Calculated properties

formula; symmetry; case; functional; remark; result
Cl_O defect in a-In-Ga-O (In/Ga = 1/5); -; on a threefold O site with Ga (1.87, 1.89 Å) and In (2.13 Å) neighbors in the defect-free host, Fermi energy at the conduction band edge, with respect to ½Cl2 and ½O2; r2SCAN; "a learned potential made the glass; not checked against measurements; one site in one model; includes a lasting rearrangement of the glass"; "charged-state formation energy (q = +1) 1.91 eV; charged-state formation energy (q = -1) 3.04 eV"
NiSi2; Fm-3m; randomly distributed substitutional C on Si sites, defect-to-lattice-site ratio 12.1:100, corresponding to 18% of the silicon positions; PBEsol; "the lattice partly rebuilt itself on relaxing; a cell changed shape, which a film might not allow; not fully relaxed"; N(EF) 0.29 states/(eV atom)
a-SiCN:H with 39 at.% H (modeled as Si36N22C28H54); -; one He atom, guest stationary in the most stable position of one cell, its centre 2.82 Å from the nearest atom of the empty glass, nearest guest–host pair He–H at 2.82 Å; r2SCAN+rVV10; the glass is a bond-switching model; "He Bader charge -0.01 e; maximum host-atom displacement 0.02 Å; ΔE_strain of the amorphous host 0.00 eV"
Li; Fm-3m; relaxed using the r2SCAN functional; LAK + Boltzmann transport with a constant mean free path; not checked against measurements; "relative resistivity change in a transverse magnetic field (orbital effect, averaged over three axes, B times mean free path of 100 T nm) 0.036 %; relative resistivity change in a transverse magnetic field (orbital effect, averaged over three axes, B times mean free path of 1000 T nm) 1.1 %; orbital Δρ∥/ρ0 averaged over three axes at Bℓ = 100 T·nm 0.054 %; orbital Δρ∥/ρ0 averaged over three axes at Bℓ = 1000 T·nm 1.5 %"
surface step WOF4* + SiH3* → WOF3* + SiH3F* on the silicon-terminated (112) face of tetragonal WSi2; -; -; optB88-vdW//rev-vdW-DF2; "the same calculation in rev-vdW-DF2 missed its lab check; the path may rise further; only an estimate, as no saddle converged"; activation energy Ea (reference: reactants adsorbed separately) 0.28 eV
gas-phase reaction e + GeBr → Br⁺ + Ge + 2e; -; -; PBE0-D3(BJ)//ωB97X-D3(BJ); "not checked against measurements; an atom's spin-orbit lowering may be too small"; thermochemical threshold at 0 K 15.32 eV
sapphire (Al2O3); -; substitutional Mg impurity at the Al site (Mg_Al), charge +1, spin 1, about C1 symmetry, nucleus: O with 3 Al at 1.86 to 2.04 Å, 6.18 Å from the atom with the most spin; r2SCAN on HSE06 geometries; -; "e²qQ/h for ¹⁷O -9.20 MHz; ∫(ρ↑ − ρ↓) dV over the atom's Voronoi cell 0.549 electrons"
N2O adsorbed on TiN(111), with a full layer of O in the places of the next N; -; coverage 1.08 per nm², intact; vdW-DF2; "not checked against measurements; an idealized termination; at best metastable, as a reacted form is lower in r2SCAN+rVV10"; adsorption energy, negative when adsorption is favourable -0.19 eV
Mo; Im-3m; step along [0-11] (that of faces tilted towards (100)) on the (211) surface, unreconstructed, one layer high, from the vicinal (411) surface with terraces 4.5 Å wide; r2SCAN+rVV10 on rescaled PBEsol geometries; "this method missed its lab check; depends on the convention for the terraces' area, here their perpendicular projection"; "formation energy per step-edge period 435 meV; step formation energy β per unit length 97.6 meV/Å"
quartz (O2Si); P3221; Ga–H defect pair (Ga_Si–H_i), charge -1, spin 1/2, about C1 symmetry, nucleus: H with 1 O at 0.98 Å, part of the defect, 2.51 Å from the atom with the most spin; PBEsol on HSE06 geometries; this charge is never the stable one; "¹H Fermi contact coupling 0.25 MHz; ¹H anisotropic hyperfine constant b (A∥ = a + 2b) 1.70 MHz; ∫(ρ↑ − ρ↓) dV over the atom's Voronoi cell 0.004 electrons"
Si2N2O; Cmc21; O on N's site, charge -2, spin 1/2, about C1 symmetry, nucleus: Si with 2 O at 1.66 to 1.78 Å and 2 N at 1.80 to 1.82 Å, with the most spin; HSE06; this charge is never the stable one; "∫(ρ↑ − ρ↓) dV over the atom's Voronoi cell 0.276 electrons; atomic s spin population ρs (PAW sphere) 0.058 electrons; Np↑ − Np↓ in the atom's PAW sphere 0.077 electrons; integrated d spin density inside the atomic PAW sphere 0.022 electrons"
decomposition of surface-bound RuO4 to surface-bound RuO3 and oxygen adatom on Ru(10-15); -; -; rev-vdW-DF2; it probably has a faster way to split; "breaking Ru-O bond distance at the TS 2.46 Å; magnitude of the TS imaginary frequency with the slab atoms held fixed 170 1/cm; transition-state net Bader charge of the adsorbate -2.25 e; ZPE difference between transition state and initial state -0.02 eV"
V_OH defect (one H inside an O vacancy) in a-In-Ga-Zn-O with In:Ga:Zn = 4:1:1; -; -; HSE06 (relaxed in HSE06); "a learned potential made the glass; not checked against measurements; the RPA puts such levels lower in energy; leaves out sites that trap nothing; some of its traps are shallow in r2SCAN, and may ionise in a larger cell"; "standard deviation of the (+1/-1) charge transition level over sites 0.29 eV; spread (1σ) of the +1/-1 defect transition level over sites, once any downhill hop has occurred in each charge state 0.32 eV"
reduced-density amorphous InGaZnO4 (ρ = 5.24 g cm⁻³); -; "Zn atom (neighbours O at 1.91, 1.94 and 1.95 Å; nearest metal Ga at 3.02 Å; 3.47 Å from the defect) at interstitial H (charge +1; as a hydroxyl; nearest metals Zn at 2.6 Å, Zn at 2.6 Å, In at 2.8 Å, In at 2.9 Å and Ga at 3.2 Å)"; HSE06 ΔSCF on r2SCAN geometries; "not checked against measurements; a learned potential made the glass; without the cell's charged background, about 0.2 eV higher per unit of positive charge"; ΔBE(Zn 2p) relative to the Zn mean in the defect-free film 0.65 eV
wurtzite GaN alloyed with Ca and Ta at 16.7% and 8.33% of the cation sites, respectively; -; zero stress, single Ga36Ca8Ta4N48 SQS, monodomain state; r2SCAN; not checked against measurements; "second-order elastic constant C11 260 GPa; second-order elastic constant C12 119 GPa; second-order elastic constant C13 103 GPa; second-order elastic constant C33 250 GPa; second-order elastic constant C44 67 GPa"
electron attachment to an isolated ZnH(SiH3) molecule with dissociation into neutral ZnH and the SiH3⁻ anion; -; -; B2GP-PLYP-D3(BJ)//ωB97X-D3(BJ); not checked against measurements; thermochemical threshold at 0 K 1.65 eV
decomposition of surface-bound CH2CF2 to surface-bound CHCF2 and hydrogen adatom on Ir(111); -; -; harmonic transition-state theory on RPBE//rev-vdW-DF2; -; "log10 k_fwd (s⁻¹) at 200 °C 9.2; log10 k_fwd (s⁻¹) at 300 °C 9.8; log10 k_fwd (s⁻¹) at 400 °C 10.3; log10 kb (s⁻¹ per site, unit coverages) at 300 °C 8.5; log10 of the probability of reaction per surface impingement from the gas at 300 °C -3.0"
hexagonal La2O3; P-3m1; substitutional Na impurity at the La site (Na_La); r2SCAN; this charge state isn't settled; "nearest-neighbour Na–O distance, charge state +1 2.23 Å; off-centre displacement of the Na atom at charge +1 0.45 Å"
4H-CSi; P63mc; O in an interstitial position (O_i), 4H polytype, charge -1, spin 1/2, about Cs symmetry, nucleus: C with 4 Si at 1.88 to 1.90 Å, 3.6 Å from the atom with the most spin; r2SCAN on HSE06 geometries; "this charge is never the stable one; probably depends on the cell's size"; ∫(ρ↑ − ρ↓) dV over the atom's Voronoi cell 0.007 electrons
CH3CHCH2N(CH3)CH3* dissociation to CH3CHCHN(CH3)CH3* + H* on the NiSi(111) surface exposing both Ni and Si; -; -; harmonic transition-state theory on optB88-vdW//rev-vdW-DF2; "the same calculation in rev-vdW-DF2 missed its lab check on barriers; the barrier may be too low, as DFT didn't follow the whole path"; "log10 k_fwd (s⁻¹) at 200 °C 2.5; log10 k_fwd (s⁻¹) at 300 °C 4.6; log10 k_fwd (s⁻¹) at 400 °C 6.1; log10 kb (s⁻¹ per site, unit coverages) at 300 °C 3.3"
bond scission in TiI3* yielding TiI2* + I* on Si-terminated TiSi(210) (axes chosen so that b < c < a); -; -; rev-vdW-DF2; "this method missed its lab check; the top lies below the separated reactants or products"; activation energy (Ea) relative to the adsorbed reactant state 0.49 eV
a-SiCN:H with 21 at.% H (modeled as Si46N32C26H28); -; one triplet O2 molecule, lowest-energy site in one cell, centered 2.15 Å from the nearest atom of the pristine glass, shortest contact O–H 2.10 Å; r2SCAN on r2SCAN+rVV10 geometries; "not checked against measurements; the glass is a bond-switching model; the search can miss sites where the gas takes an electron or reacts; for the intact gas, which may also react with the glass"; solution energy (relative to the free gas, negative if bound) 0.21 eV
a-InGaZnO (In:Ga:Zn = 1:1:4); -; 84 O atoms, pristine, quenched model 2; r2SCAN; "not checked against measurements; a learned potential made the glass"; "mean O 1s core-level binding-energy shift in the initial-state approximation for the 4 sites coordinated by 2 Ga and 1 Zn, referenced to the mean of all O sites 0.08 eV; mean O 1s core-level binding-energy shift in the initial-state approximation for the 4 sites coordinated by 2 Ga and 2 Zn, referenced to the mean of all O sites 0.98 eV; mean O 1s core-level binding-energy shift in the initial-state approximation for the 3 sites coordinated by 1 Ga and 2 Zn, referenced to the mean of all O sites 0.00 eV; mean O 1s core-level binding-energy shift in the initial-state approximation for the 8 sites coordinated by 1 Ga and 3 Zn, referenced to the mean of all O sites 0.19 eV; mean O 1s core-level binding-energy shift in the initial-state approximation for the 3 sites coordinated by 2 In and 1 Zn, referenced to the mean of all O sites -0.72 eV; mean O 1s core-level binding-energy shift in the initial-state approximation for the 8 sites coordinated by 2 In and 2 Zn, referenced to the mean of all O sites -0.05 eV"
gaseous InMe3⁻; -; doublet, anion of: trimethylindium (TMIn); ωB97X-D3(BJ); -; zero-point energy 2.814 eV
aq. reaction producing SiH3(OH) + SiF2(OH)(OSiH3) from HF + SiF(OH)(OSiH3)2; -; un-ionized molecules at 1 M in pure water, without explicit solvation; ωB97M-V/C-PCM//B3LYP-D4; checked against only a few measurements; Gibbs free energy of reaction at 25 °C -19.5 kJ mol⁻¹
amorphous In-Ga-Zn oxide (In:Ga:Zn = 2:3:1); -; "In atom (bonded to 5 O; 3.84 Å from the defect) at an O vacancy holding one H (charge +1; as H on metal; the missing O was bonded to 1 In and 2 Ga; nearest metals Ga at 1.8 Å, In at 2.2 Å, Ga at 2.9 Å, Ga at 3.4 Å and Ga at 3.6 Å)"; r2SCAN; "such values missed their lab check, which had only other elements; a learned potential made the glass; includes a lasting rearrangement of the glass"; "¹¹⁵In NQCC (C_Q) -117 MHz; asymmetry ηQ of the quadrupole coupling tensor 0.57"
reaction Mo(N(CH3)2)2(NH)* → Mo(N(CH3)2)(NH)* + N(CH3)2* on Mo/N-terminated β-Mo2N(001); -; -; r2SCAN+rVV10//rev-vdW-DF2; this method puts whole depositions too far uphill; ΔEr (each adsorbed species calculated separately) 0.15 eV
wurtzite AlN with Mg on 8.33% of the cation sites and Zr on 8.33% of the cation sites; -; (0001) film at -1% biaxial strain, one quasi-random Al40Mg4Zr4N48 cell; r2SCAN+rVV10; not checked against measurements; longitudinal sound velocity v33^D 10.08 km/s
fluorinated monoclinic HfO2(-111), with 18.3 F per nm²; -; "C atom (bonded to 3 H and N; one of 4 alike) of intact adsorbed SiMe2(NMe2)2, coverage 0.76 per nm²"; r2SCAN on r2SCAN+rVV10 geometries; "the surface is metastable, as it has a lower form; a bond of the surface opens"; "ground-state q_Bader(C) 0.26 e; final-state partial charge on C from Bader analysis, including the charge of the core hole -0.78 e; adsorbate Bader electron gain in the core-hole state (overstates charge transfer) 0.09; spread of initial-state C 1s binding-energy shifts over like sites (maximum minus minimum) 0.29 eV"
B substituting for Si at the coincidence interface of tetragonal MoSi2(110) with Si-terminated 3C-SiC(111); -; one solute atom per 0.71 nm², with SiC strained -2% and -2.3% to fit a 4:9 surface-cell match at 0.1° rotation; r2SCAN; "not checked against measurements; an idealized interface, with no sites tried inside the SiC"; E_seg^FS, substitutional solute from bulk MoSi2 to the MoSi2 fracture surface (negative = bound) -0.41 eV
β-N4Si3; -; substitutional Na impurity at the Si site (Na_Si), defect charge -3, conc. 1E20 cm-3, w/o free-carrier scattering, directional avg.; PBEsol (partly with r2SCAN force constants) + T-matrix and Boltzmann transport; "the same calculation in r2SCAN missed its lab check on dopants that give free carriers; the defect's scattering is probably a little low; this method makes the pure crystal's conductivity far too high"; lattice thermal conductivity at 300 K with defect scattering from force-constant changes only 49.7 W/(m·K)
gas-phase dissociation SnMe3(Me-amd) → SnMe2(Me-amd) + CH3; -; Me-amd: N,N'-dimethylacetamidinato; r2SCAN-D4//ωB97X-D3(BJ); not checked against measurements; dissociation energy at 0 K 2.56 eV